Computed values

Ti<sub>5</sub>Si<sub>4</sub> (space group P4<sub>1</sub>2<sub>1</sub>2), temperature: 1600; PET-MAD, by classical dynamics at 300 K; linear thermal expansion at 300 K in dynamics under a universal potential: 9.6 10⁻⁶/K
HfTaC2 (space group R-3m), (01-18) surface, slab: large; r2SCAN; adsorption energy of OH by r2SCAN: -0.78 eV
Pd<sub>13</sub>Ge<sub>2</sub> (space group P-1); r2SCAN; shear modulus: 33 GPa; Young's modulus: 94 GPa
P<sub>4</sub>O<sub>3</sub>S<sub>6</sub> (space group P2<sub>1</sub>/m), sulfur antisite on the phosphorus site; the study of a defect in HSE06 (with r2SCAN+rVV10's lattice and size correction); defect's donor level by HSE06, below the conduction-band bottom: 3.13 eV; defect's acceptor level by HSE06, above the valence-band top: 2.01 eV; defect's deepest level by HSE06, from the nearer band edge: 2.01 eV
Cu<sub>4</sub>Au<sub>3</sub>Al (space group P4/mmm), (110) surface plane; r2SCAN; work function: 4.63 eV
L21 Co<sub>2</sub>TaAl; r2SCAN; volume: 12.9 Å³/atom
Ba<sub>4</sub>Mo<sub>3</sub>O<sub>10</sub> (space group I4/mmm); HSE06 (remark: the magnetic order is undecided); net moment: 0.00 μB/atom
CuAl2-type dimolybdenum boride, (001) surface plane; r2SCAN; surface energy: 3.00 J/m2
Zr2Fe3Ni4 (space group C2/m); r2SCAN (remark: the magnetic order is undecided); net moment: 0.86 μB/atom
LaAg<sub>3</sub>Sn<sub>2</sub> (space group C2/m); r2SCAN+rVV10; net moment: 0.00 μB/atom
MnSc<sub>2</sub>O<sub>4</sub> (space group Fd-3m); r2SCAN+U; net moment: 0.00 μB/atom
CaY<sub>2</sub>S<sub>4</sub> (space group Pnma); r2SCAN; electronic permittivity by r2SCAN: 5.63
Mg<sub>2</sub>Ir<sub>5</sub>GaB<sub>2</sub> (space group P4/mbm); r2SCAN; elongation of the equilibrium shape: 1.12; flatness of the equilibrium shape: 1; share of the equilibrium shape on its main form of face: 33 %; mean surface energy of the equilibrium shape: 2.182 J/m²; formation energy of a 5 nm particle: -0.364 eV per atom; sphericity of the equilibrium shape: 0.96
FeCo<sub>6</sub>Ga<sub>5</sub> (space group P-3m1); r2SCAN (remark: the magnetic order is undecided); largest atomic moment: 3.01 μB; magnetisation: 0.00 T; size of the spin polarisation at Fermi level: 0.00 %; lead of parallel spins over the best other order: -1 meV per magnetic atom
inverse trirutile Mn<sub>2</sub>TeO<sub>6</sub> (space group P4<sub>2</sub>/mnm); r2SCAN+rVV10; bulk modulus: 184 GPa
cubic Laves phase LaAl2 (space group Fd-3m), (100) surface; r2SCAN; work function: 3.15 eV